DFT results

| Formula | Space group | Theory | Remark | Energy of mixing from Zn2OS and Mg2OS in the I-42d structure [meV/atom] |
|---|---|---|---|---|
| monoclinic Zn3MgO2S2 | C2, #5 | TPSS | doubtful: it includes the strain energy of another functional's geometry | -3.257 |